Calculated properties

formula; case; theory; remark; result
hydroxylated α-quartz SiO₂(0001) with 9.7 geminal silanols per nm²; etch step (*O)2Si(OH)2 + COF2(g) → (*O)2SiF(OH) + COF(OH)(g) (COF2 replacing OH), in-plane supercell area: 1.44 nm2; transition-state theory on ωB97M-V//r²SCAN+rVV10 with a CCSD(T) cluster correction; r2SCAN+rVV10 missed its lab check on barriers; "log10 r (r in s⁻¹ per free site) from the gas phase at 1 Torr, 25 °C -17.8; log10 r (r in s⁻¹ per free site) from the gas phase at 1 Torr, 250 °C -10.1; log10 r (r in s⁻¹ per free site) from the gas phase at 1 Torr, 600 °C -5.9; log10 of the first-order rate constant in s⁻¹ for reaction of the adsorbed reactant at 25 °C -11.8; log10 of the first-order rate constant in s⁻¹ for reaction of the adsorbed reactant at 250 °C -2.3; log10 of the first-order rate constant in s⁻¹ for reaction of the adsorbed reactant at 600 °C 2.7"
amorphous In-Ga oxide (In:Ga = 1:1); "O atom (neighbours Ga at 1.88 Å (which has 4 O), In at 2.06 Å (5 O), Ga at 2.17 Å (4 O); 2.84 Å from the defect) at an O vacancy holding one H (charge +1; as H on metal; the missing O was bonded to 1 In and 2 Ga; nearest metals Ga at 1.8 Å, Ga at 2.2 Å, In at 2.5 Å, Ga at 2.8 Å and In at 3.6 Å)"; r²SCAN ΔSCF; "not checked against measurements; a learned potential made the glass; without the cell's charged background, about 0.2 eV higher per unit of positive charge"; O 1s core-level binding energy shift relative to the O average in the defect-free film -0.25 eV
an isolated pair of neutral S and Te atoms; lowest electronic state found, spin-unrestricted; scalar-relativistic r²SCAN; -; "S² expectation value at an internuclear distance of 0.7 Å 2.01; S² expectation value at an internuclear distance of 0.8 Å 2.01; S² expectation value at an internuclear distance of 0.9 Å 2.01; S² expectation value at an internuclear distance of 1 Å 2.01; S² expectation value at an internuclear distance of 1.1 Å 2.01; S² expectation value at an internuclear distance of 1.2 Å 2.01"
atomic F adsorbed on W(110), with half a layer of O in threefold hollows (2×1); coverage 0.88 per nm²; vdW-DF2; not checked against measurements; "energy of adsorption, negative when adsorption is favorable -4.60 eV; ΔE_ads relative to ½ F₂(g) -3.69 eV"